Calculated properties

1. h-boron nitride (P6$_3$/mmc, no. 194), complex formed by Al on the B site and antisite B on the N sublattice (Al$_{B}$–B$_{N}$), at the measured lattice, charge -1, spin 1/2, about Cs symmetry, nucleus: N with 3 B at 1.43 to 1.47 Å, 2.51 Å from the atom with the most spin, mean of 2 alike: HSE06 hybrid DFT integrated p spin density inside the atomic PAW sphere 0.021 electrons
2. am-SiO$_2$ with a surface F concentration of 4.1 at./nm², surface Si atom (bonded to 4 O, and to N of the adsorbate; 1.2 Å below the adsorbate-free surface's top heavy atom) beside intact adsorbed Hf(NEt2)4, coverage 0.69 per nm²: r2SCAN ΔSCF on r2SCAN+rVV10 geometries (remark: its lab check passed, but had no case like this; one small patch, and a learned potential made the glass; the surface is metastable, as it has a lower form) Si 2p3/2 binding energy (referenced to the vacuum level of the adsorbate-free surface, calibrated to one measured line) 109.03 eV, ΔE$_B$(Si 2p3/2) relative to the substrate line -0.48 eV, Si 2p3/2 initial-state shift vs. the substrate line 0.11 eV, final-state contribution to the Si 2p3/2 core-level shift relative to the substrate peak -0.59 eV
3. (2×2) phase of fcc-site O on Ir(111) at 1/4 ML coverage, Cl atom (bonded to Si) of intact adsorbed SiMe2Cl2, coverage 0.98 per nm²: r2SCAN ΔSCF on r2SCAN+rVV10 geometries (remark: not checked against measurements; at best metastable, as a reacted form is lower) initial-state part of the Cl 2p3/2 shift (relative to Cl bonded to Si in gaseous SiMe2Cl2, after adding the adsorbate-free surface's work function) 0.94 eV
4. diamond cubic Si (Fd-3m), Au on Si's site next to interstitial Cr, charge +1, spin 1, about C3v symmetry, nucleus: Si with 3 Si at 2.35 to 2.40 Å, 1 Au at 2.49 Å and 1 Cr at 2.72 Å, 2.72 Å from the atom with the most spin, mean of 3 alike: PBEsol on HSE06 geometries (remark: may be spin-contaminated) N↑ − N↓ in the atom's Voronoi cell -0.071 electrons
5. third intermediate in the aqueous oxidation of the Al-P bond of AlCl2(H2O)-PH2 (a cluster model of AlP) by H2O2, 3 further explicit waters, etchant at 1 mol/L, multistep oxidation; at this point: with the bond whole and a new group other than water on the metal: B3LYP-D4/C-PCM Al–P(leaving group) distance 2.579 Å
6. gallium zinc oxide (amorphous, 1 Ga per 1 Zn), O atom (bonded to 1 Ga and 3 Zn at 1.82 to 2.13 Å), defect-free, quenched sample 5: r2SCAN with semicore states (remark: such values missed their lab check; a learned potential made the glass; the sign means little, as η is near 1) nuclear quadrupole coupling constant C_Q of ¹⁷O 1.06 MHz
7. stibnite Sb2S3 (Pnma), Co on Sb's site, on the 4c site with 5 S neighbours at a mean 2.70 Å: r2SCAN+rVV10 (remark: this charge state isn't settled) d$_{NN}$(Co–S) at q = +5 2.17 Å, Co dopant offset from the lattice site at q = +5 0.73 Å, d$_{NN}$(Co–S) at q = 0 2.17 Å, Co dopant offset from the lattice site at q = 0 0.46 Å, d$_{NN}$(Co–S) at q = -1 2.32 Å, Co dopant offset from the lattice site at q = -1 0.48 Å
8. reaction Ti(CH3CH(CH3)O)4(g) + 3 [Al(CH3)2Cl]2(g) → Al3Ti(s) + 3 Al(CH3)Cl2(g) + 4 CH3CHCH2(g) + 5/3 CH3CCH(g) + 4 CO(g) + 73/6 H2(g): ωB97M(2) with measured sublimation enthalpies and rev-vdW-DF2's formation energy of the solid (remark: the same calculation in ωB97M-V missed its lab check) ΔH(298 K) of reaction 20.17 eV
9. SiHI2 adsorbed on Si-terminated PtSi(011) (axes b < a < c) precovered with 17.7 Pt per nm², 1.58 nm² cell: rev-vdW-DF2 (remark: a pose with a barely broken bond is lower; an adsorbed state may be short-lived) shortest I-Pt distance (adsorbate I, surface Pt) 2.64 Å, shortest Si-Pt distance (adsorbate Si, surface Pt) 2.43 Å, longest I–Si bond in the adsorbed species 2.72 Å, adsorbate Si–H bond length 1.50 Å
10. reactant complex of the gas-phase oxidative addition MoHCp(CO)2 + Si2H6 → MoH(SiH3)2Cp(CO)2, singlet: ωB97M-V//ωB97X-D3(BJ) (remark: not checked against measurements) enthalpy at 298 K with respect to the infinitely separated reactants -138.4 kJ mol⁻¹
11. isolated Co(ads) at step B (triangular microfacet) of Mg(0001): transition-state theory on RPBE with r2SCAN+rVV10's prefactor (remark: the same calculation in r2SCAN+rVV10 missed its lab check on barriers; the adatom is metastable, as it's lower once it enters or rearranges the surface) rate constant k(25 °C) per path for hops along the step's lower edge 1.4e+08 s⁻¹, rate constant k(100 °C) per path for hops along the step's lower edge 9.3e+08 s⁻¹, rate constant k(250 °C) per path for hops along the step's lower edge 8.1e+09 s⁻¹, rate constant k(400 °C) per path for hops along the step's lower edge 2.7e+10 s⁻¹
12. acid hydrolysis of the Si–Br bond in Si(SiH$_3$)$_3$–Br (a cluster model of halogen-etched silicon) by H$_3$O⁺ in aqueous solution, 2 further explicit waters, etchant at 1 mol/L, associative path: ωB97M-V/SMD//B3LYP-D4 (remark: this method missed its lab check; probably too high, as the hydronium must stay beside the bond) electronic energy of the entrance-channel complex relative to the separated-reactant asymptote -21.1 kJ mol⁻¹, electronic energy of transition state 1 (silicon–oxygen bond formation) referenced to the infinitely separated reactants 12.0 kJ mol⁻¹, electronic energy ΔE of the addition intermediate referenced to the free reactants -0.2 kJ mol⁻¹, electronic energy of the exit-channel complex relative to the separated-reactant asymptote 10.1 kJ mol⁻¹
13. cyclo[C(CO)CHCHCHCH](ads) on Pt(111): detailed balance with unit sticking on r2SCAN+rVV10//rev-vdW-DF2 (remark: the same calculation in rev-vdW-DF2 missed its lab check on binding energies) common logarithm of the desorption rate coefficient k$_{des}$ in s⁻¹ at 200 °C -20.4, common logarithm of the desorption rate coefficient k$_{des}$ in s⁻¹ at 300 °C -13.4, common logarithm of the desorption rate coefficient k$_{des}$ in s⁻¹ at 400 °C -8.6
14. a-InGaZnO (In:Ga:Zn = 5:1:6), Zn atom (bonded to 4 O; 3.29 Å from the defect) at an O vacancy holding one H (charge +1; as H on metal; the missing O was bonded to 3 In and 1 Zn; nearest metals Zn at 2.0 Å, In at 2.3 Å, In at 2.4 Å, In at 2.8 Å and In at 2.8 Å): r2SCAN meta-GGA (remark: such values missed their lab check; a learned potential made the glass) QCC C_Q for Zn-67 20.3 MHz, η (EFG) 0.69
15. HI(ads) → H(ads) + I(ads) on NiSi$_2$(111) (Si termination) with 6.9 I nm⁻² preadsorbed, 1.15 nm² cell: optB88-vdW//rev-vdW-DF2 (remark: the same calculation in rev-vdW-DF2 missed its lab check on clean surfaces' barriers; the clean surface's value is doubtful) change in apparent activation energy relative to the clean surface, both measured from the gas phase 0.23 eV
16. purple gold (Fm$\bar{3}$m, no. 225), freestanding nanowire (growth direction [110], diameter 1.16 nm), 25 atoms per repeat, as Al16Au9, 300 K, current along the wire, by projection on atomic spheres: r2SCAN meta-GGA fraction of the ballistic conductance carried by undercoordinated atoms 82.0 %
17. indium zinc oxide (amorphous, 5 In per 1 Zn), O atom (bonded to 3 In and 1 Zn; 3.06 Å from the defect) at interstitial H (charge -1; as H on metal; nearest metals In at 1.8 Å, In at 2.1 Å, In at 2.8 Å, In at 3.1 Å and In at 3.2 Å): LAK on r2SCAN geometries (remark: such values missed their lab check; a learned potential made the glass; usually not the lowest form at this charge) nuclear quadrupole coupling constant C_Q of ¹⁷O 2.21 MHz
18. FeCl$_2$ (10$\bar{1}$4), reaction Fe* + 2 Cl* + pyridine(g) → Fe vacancy + FeCl2(py)(g) (py = pyridine) at a top Fe atom (originally bonded to 5 Cl), 1.50 nm² cell: HSE06-D3(BJ)//r2SCAN+rVV10 (remark: not checked against measurements; includes a rearrangement of the surface; the vacancy's form may be peculiar to r2SCAN+rVV10) overall reaction energy per atom removed 2.15 eV
19. gaseous VCp(OH), name: (cyclopentadienyl)(hydroxo)vanadium: ωB97M-V//ωB97X-D3(BJ) contribution of vanadium 3d atomic orbitals to the molecular orbital that loses an electron on vertical ionization 73 %, contribution of vanadium 4s atomic orbitals to the molecular orbital that loses an electron on vertical ionization 20 %, root-mean-square radius of the orbital emptied on vertical ionisation 1.3 Å
20. hafnium dioxide (Pca2$_1$, no. 29), complex formed by Mg on the Hf site and Si on the Hf site (Mg$_{Hf}$–Si$_{Hf}$), charge -3, spin 1/2, about C1 symmetry, nucleus: Mg with 6 O at 2.11 to 2.27 Å, part of the defect, 3.19 Å from the atom with the most spin: PBEsol on HSE06 geometries (remark: the electron may be partly the host's own) N↑ − N↓ in the atom's Voronoi cell 0.004 electrons
21. amorphous In-Ga oxide (In:Ga = 2:1), Ga atom (with a share of the trapped electrons; neighbours O at 1.83, 1.86 and 1.91 Å; nearest metal In at 2.64 Å; 3.37 Å from the defect) at interstitial H (charge -1; as a hydroxyl; nearest metals In at 2.6 Å, In at 2.8 Å, In at 2.8 Å, In at 2.8 Å and Ga at 2.8 Å): LAK on r2SCAN geometries (remark: such values missed their lab check; a learned potential made the glass; metals trap two of the electrons, and in HSE06 such forms are almost never as stable as charge +1; includes a lasting rearrangement of the glass; the sign means little, as η is near 1) nuclear quadrupole coupling constant C_Q of ⁷¹Ga 16.3 MHz, η (EFG) 0.92
22. rock salt Zn0.67Mg0.33O with In on 12.5% of the cation sites and compensating vacancies on 6.25% of the cation sites, stress-free, one quasi-random Zn23Mg16In6O48 cell: HSE06 on r2SCAN+rVV10 geometries (remark: this method missed its lab check) theoretical energy gap (counting any defect levels) 3.1 eV
23. β-Si3N4(10-10) with 4.5 NH2 and 4.5 NH per nm², after adsorbing 3.0 HCl per nm², removal of one surface atom as NH3(g), 1.32 nm² cell: HSE06//r2SCAN+rVV10 (remark: not checked against measurements; an upper bound) minimum removal energy over the sites sampled, any ligands coming from the surface 1.21 eV
24. indium zinc oxide (amorphous, 1 In per 1 Zn), O atom (bonded to 1 In and 2 Zn at 1.93 to 2.05 Å), defect-free, quenched sample 6: r2SCAN with semicore states (remark: such values missed their lab check; a learned potential made the glass) nuclear quadrupole coupling constant C_Q of ¹⁷O -2.07 MHz